Computed values

Task: estimate the r²SCAN+SOC result for CuMoV2 (#225).
Answer: ΔHf 0.10 eV per atom

Task: estimate the PET-OMat-S+D3(BJ) (machine-learned potential) result for Li2Se4SnTh (#10).
Answer: Hill shear modulus 23.27 GPa, polycrystalline Young's modulus (Hill) 58.97 GPa, Poisson's ratio (Voigt–Reuss–Hill average) 0.267, longitudinal wave velocity of the polycrystalline aggregate 3.508 km s⁻¹, polycrystalline transverse sound velocity 1.978 km s⁻¹ and elastic Debye temperature θD 227.9 K

Q: What does DFT (r2SCAN) give for CuNbZn (#187)?
A: The in-plane ρλ product is 20.41 10⁻¹⁶ Ω m² and the c-axis resistivity–mean free path product is 5.424 10⁻¹⁶ Ω m².

Task: estimate the TASK result for AlSSbSi (#156) (remark: doubtful).
Answer: harmonic mean of the directional hole effective masses 0.224 m0

Task: estimate the DFT (PBEsol) result for Ag2Zn2In2Se5S (P1) (remark: doubtful: it relaxed to a cell whose proportions differ from the given one's by over 8%).
Answer: bulk modulus B0 58 GPa

Q: What does r²SCAN+rVV10 give for NbSe7TeW3 (#156) (remark: doubtful: it includes the strain energy of another functional's geometry)?
A: The ΔHf is -0.61 eV per atom.

Q: What does r²SCAN+D3(BJ) give for LuSe4Ta (#13)?
A: The min. optical phonon freq. at Γ (imag. as negative) is 53.20 1/cm.

Q: What does rVV10 give for GeS4Sc2 (#166) (remark: without LO-TO splitting)?
A: The ω_max(Γ) is 347 1/cm.

Task: estimate the r²SCAN+rVV10 result for ordered VS1.5Te0.5 (#156).
Answer: volumetric mass density 4.520 g/cm^3, mean distance to the closest neighbouring atom 2.422 Å, lattice constant a 3.358 Å, length of lattice vector c 12.25 Å and mean radius of the first coordination shell around the vanadium site 2.362 Å

Task: estimate the DFT (r2SCAN) result for hexagonal rhodium monoboride.
Answer: bulk modulus B0 294 GPa

Q: What does PET-MAD-S 1.6 (machine-learned potential) give for HfPbGe2O8 (Cmm2)?
A: The mean atomic volume is 11.2 A^3/atom.

Q: What does DD-RSH-CAM give for ordered Mg0.5Hg0.5O (#166) (+2.4% strain along [0001], no Poisson relaxation)?
A: The calculated VBM–CBM gap is 3.85 eV.